Simulation summary

Formula  Space group  Case  Functional  Remark  Result
the aqueous cleavage of the Si-N bond of SiF3-N(SiH3)2 (a cluster model of silicon nitride) by water (helped by H2PO4⁻)  -  3 further explicit waters, etchant at 1 mol/L, associative path  ωB97M-V/SMD//B3LYP-D4  this method missed its lab check  relative electronic energy of intermediate 3 (adduct, separated reactants as zero) -78.8 kJ mol⁻¹; relative electronic energy of the H-transfer transition state TS4 (separated reactants as zero) -36.8 kJ mol⁻¹; relative electronic energy of intermediate 4 (adduct, separated reactants = 0) -55.8 kJ mol⁻¹; electronic energy of the fifth transition state relative to the separated reactants (Si-N breaks and H transfer) -51.6 kJ/mol; electronic energy of the product complex relative to the isolated reactants -86.1 kJ mol⁻¹
gas-phase reaction Si(CH3)3(OCH3) + Si(NH2)(OSiH3)3 → Si(CH3)3(NHSi(OSiH3)3) + CH3OH  -  second reactant: a molecular model of an amino group on oxide; surface modeled: silicon oxynitride  transition-state theory with Eckart tunneling on ωB97M-V//ωB97X-D3(BJ)  not checked against measurements  log10 of the per-collision reaction probability at 100 °C in the high-pressure limit -28.3; log10 of the per-collision reaction probability at 200 °C in the high-pressure limit -24.3; log10 of the per-collision reaction probability at 300 °C in the high-pressure limit -21.6; log10 of the per-collision reaction probability at 400 °C in the high-pressure limit -19.7
thermal ALD of Ru on Ru(10-15) from Ru(dmbd)(CO)3, then HCOOH  -  doses: 10 Pa for 2 s then 100 Pa for 10 s, with 5 s purges, dmbd: 2,3-dimethylbutadiene  a mean-field microkinetic model on r2SCAN+rVV10//rev-vdW-DF2 (worse than guessing on published processes)  this model missed its lab check; every site acts as a step edge in the model; the model has no sink for the precursor's carbon, so any that stays limits growth; no growth of Ru, with solid C favoured; that may be false, as this functional puts deposition too far uphill; not yet steady  net growth per cycle of ruthenium at a deposition temperature of 200 °C 0.00 atoms/nm²
polar orthorhombic Hf0.5Zr0.5O2 whose cation sites are 12.5% Y and 6.25% Ce, with 3.12% of the O sites vacant to compensate  -  stress-free, one quasi-random Hf13Zr13Y4Ce2O62 cell, single domain, axis 1 the long one and 3 along the polarization as counted from fluorite  r2SCAN+rVV10  not checked against measurements; the polar phase is strongly distorted; a more distorted form of the stress-free polar phase is lower  d31 2.1 pm/V; d32 -1.2 pm/V; d15 2.4 pm/V; d24 12.2 pm/V
free-standing α-Ga2O3 in the corundum structure (R-3c, (01-12) slab, thickness = 4 cation layers)  -  indexed on a 5.0 × 5.0 × 13.4 Å cell, bare  r2SCAN+rVV10  the same calculation in HSE06 missed its lab check; the k-mesh can miss a band edge  average bulk-referenced IP of the two surfaces 7.21 eV
SiHF3(ads) → SiF3(ads) + H(ads) on Ti5Si3(0001) with mixed Si/Ti termination  -  -  harmonic transition-state theory on r2SCAN+rVV10//rev-vdW-DF2  the same calculation in rev-vdW-DF2 missed its lab check on barriers; run without spin, with rev-vdW-DF2's change with spin added; the program warned about an electronic state; the barrier may be too low, as DFT didn't follow the whole path; it probably has a faster way to split  log10 k_fwd (s⁻¹) at 200 °C 9.4; log10 k_fwd (s⁻¹) at 300 °C 10.1; log10 k_fwd (s⁻¹) at 400 °C 10.6; log10 of the reverse rate constant in s⁻¹ at 300 °C, per site at unit coverages 0.3; log10 of the reaction probability per gas-surface collision at 300 °C 0.0
N-doped 180° (010) domain wall (N on the O site) in the polar orthorhombic Pca2_1 phase of Hf0.5Zr0.5O2  -  with the tetragonal pattern reversed and the polar layers in register, which is locally Pbca, cations ordered in planes that alternate along c, at +1% biaxial strain across the polar axis, charge -1, defect at (0.25, 0.75, 0.25) of the non-polar parent's cell, 3-fold O site, one defect per 53 Å² of wall, wall moving with oxygen crossing the cation plane  HSE06 on r2SCAN+rVV10 geometries  not checked against measurements  energy barrier for moving the defect-free domain wall over the same wall area 0.897 eV
zincite (ZnO)  -  Cu_Zn defect  DD-RSH-CAM  this method missed its lab check  highest stable charge state 1 e; q_min (lowest stable charge state) 0.00 e
monoclinic HfO2  P21/c  interstitial O, net spin 1 μB at charge -1 and 0 μB at charge -2  DD-r2SCAN + one-dimensional multiphonon theory with HSE06 coupling  one charge is never the lowest (negative U); the host also self-traps holes; from an extrapolated curve; other routes probably dominate; near or past the s-wave limit, so it only shows fast capture; such values missed their lab check badly, and real capture can be far faster  hole capture cross section by direct multiphonon emission at room temperature for the defect in charge state -2 1.3e-16 cm²
V_O near the orthorhombic Hf0.5Zr0.5O2(100)/amorphous SiO2 interface  -  1.8 Å into the orthorhombic Hf0.5Zr0.5O2 from interface 2, total charge +1, reaction: H in the O vacancy → the vacancy + H on a nearby anion  HSE  one path at one site in one model; an end point may not be fully relaxed; may include a change elsewhere in the stack; the path dips below its start; not checked against measurements  forward reaction barrier 2.09 eV; total-energy change from initial to final state 1.11 eV
RhI3  No. 12  -  r2SCAN+rVV10//rev-vdW-DF2  not checked against measurements  Gibbs free energy of formation at 200 °C from solid Rh and I2 gas at 1 bar (harmonic approximation) -0.341 eV per atom; Gibbs free energy of formation at 300 °C from solid Rh and I2 gas at 1 bar (harmonic approximation) -0.279 eV per atom; Gibbs free energy of formation at 400 °C from solid Rh and I2 gas at 1 bar (harmonic approximation) -0.218 eV per atom
gaseous COCl2⁻  -  doublet, anion of: carbonyl chloride  ωB97X-D3(BJ)  -  Hirshfeld charge of the carbon atom 0.05 e; Hirshfeld charge of the oxygen atom -0.23 e; Hirshfeld charge on each Cl atom -0.41 e; unpaired spin population on carbon from Hirshfeld analysis 0.37; unpaired spin population on oxygen from Hirshfeld analysis 0.01; per-atom Cl Hirshfeld spin population 0.31
InGaZnO4 (R3m) doped with germanium to 7.7×10²⁰ atoms/cm³ (6.25% of the indium sites)  -  crystal with Ga and Zn in separate layers, periodic array of neutral dopants, at the undoped r2SCAN lattice, no spin-orbit coupling  TASK on r2SCAN geometries  not checked against measurements  penetration of the Fermi level into the rigid conduction band of the undoped host filled with as many electrons 0.918 eV; N(E_F) of the undoped host with rigid bands filled to the same electron concentration 1.5e+21 per eV per cm³
adsorbate-free Si(001)-(2×1)  -  reaction Si3H8(g) → SiH(SiH3)2* + H* (dissociative adsorption) at neighbouring atoms of two dimers in one row (bare Si and bare Si), 2.36 nm² cell  RPBE//r2SCAN+rVV10  r2SCAN+rVV10 missed its lab check on barriers; a barrierless path may exist; a state with two lone dangling bonds may have a lower, spin-polarized form  transition-state energy relative to the adsorbed state 0.22 eV; saddle-point energy relative to the separated reactants 0.37 eV; E_a,rev 1.80 eV; overall reaction barrier, maximum energy rise from any state to a subsequent state 0.37 eV
interstitial oxygen in amorphous indium gallium zinc oxide (In:Ga:Zn = 5:1:6)  -  at a site where it rests at charge 0 as a peroxide ion, with O bonded to Ga at 1.88 Å, Zn at 1.98 Å, and O bonded to Zn at 1.98 Å, Zn at 2.01 Å  DD-PBE0  a learned potential made the glass; not checked against measurements, and a related check on crystals missed; one site in one model; includes a lasting rearrangement of the glass  trap depth E_c − E_t (2-/0) 0.98 eV; trap level E_t − E_v (2-/0) 1.84 eV
C11b-MoSi2(110)/C (2.8 nm⁻²)/C11b-MoSi2(110) stack  -  listed from the bottom up, close-packed rows parallel  r2SCAN + Landauer transport  this method missed its lab check on sharp joins of pure metals; an idealized interface; sensitive to the cell, as the crystal has few channels  resistance-area product 3.89 fΩ m²; average probability of electron reflection 30.5 %; specific Landauer conductance (per unit area) 0.07854 ×10¹⁵ S/m²
scission of Ir(CH2CHCH2)* into Ir(CH2CHCH)* and H* on the (011) face of IrSi terminated by Si (axes b < a < c)  -  -  rev-vdW-DF2  the barrier may be too low, as DFT didn't follow the whole path  C-H separation at the saddle point for the dissociating bond 1.45 Å; ν_imag of the transition state (magnitude, slab frozen) 793 cm^-1; net Bader charge on the adsorbate in the activated complex -0.77 e; ΔZPE‡ (forward) -0.16 eV
trimethylsiloxy-functionalized α-cristobalite SiO2(101) (2.4 OSiMe3 and 2.4 OH per nm²) with adsorbed Co(CO)3(NO)  -  coverage 0.61 per nm², intact  r2SCAN+rVV10  one of several forms of this termination  substrate deformation energy E_def,sub 0.05 eV; ΔE_def of the adsorbate 0.01 eV; interaction energy between the distorted adsorbate and distorted surface -0.59 eV; dispersion component of the adsorption energy from the nonlocal correlation functional -0.42 eV
gas-phase reaction WCl2(NH2)4 → WCl2(NH2)3 + NH2  -  -  r2SCAN-D4//PBE0-D3(BJ)  not checked against measurements  BDE_298 201.2 kJ mol⁻¹
a Si dangling bond (backed by two Si and one O) near the interface of HfO2/SiO2 on Si(001)  -  0.6 Å into the Si from interface 1, the upper (001) face of Si against SiO2, total charge 0, reaction: Si-H + H′2 → Si-H′ + HH′  r2SCAN+rVV10  one path at one site in one model; more than one step, with one saddle converged; the same calculation in HSE06 missed its lab check  transition-state energy relative to the isolated neutral passivated site and gas-phase H2 2.25 eV
low-density a-InGaZnO4 (ρ = 5.24 g/cm³)  -  O atom (bonded to 1 In and 2 Ga at 1.89 to 2.19 Å), defect-free, quenched sample 4  LAK on r2SCAN geometries  such values missed their lab check; a learned potential made the glass  NQCC C_Q for ¹⁷O 4.88 MHz
Re at the bcc Mo Σ19 (116)[1-10] symmetric tilt boundary  -  substituting on the most compressed Mo site, one solute atom per 0.61 nm²  r²SCAN  this method missed its lab check  segregation energy relative to a substitutional site in bulk Mo (negative = favorable segregation) -0.51 eV
gaseous MgCl(OiPr)  -  name: chloro(isopropoxo)magnesium  ωB97M-V//ωB97X-D3(BJ)  -  magnesium 3s content of the orbital containing the added electron in the relaxed negative ion 63 %; chlorine 3p content of the orbital containing the added electron in the relaxed negative ion 6 %; portion of the geometry-optimised anion's extra-electron orbital falling outside the shells occupied in the free atoms 26 %; root-mean-square radius of the excess electron's orbital at the optimized anion geometry 2.3 Å
zinc-blende SiGe  -  V_Ge defect, an ordered alloy, charge -3, spin 1/2, about C2v symmetry, nucleus: Ge with 4 Si at 2.40 to 2.43 Å, 6.51 Å from the atom with the most spin, mean of 2 alike  HSE  a lower, rearranged state exists; the state is in doubt; the isotropic part lacks core polarization  principal HFCC A(⁷³Ge), smallest in magnitude -3.94 MHz; intermediate-magnitude principal value of the ⁷³Ge hyperfine tensor -4.09 MHz; largest-magnitude principal value of the ⁷³Ge hyperfine tensor -6.85 MHz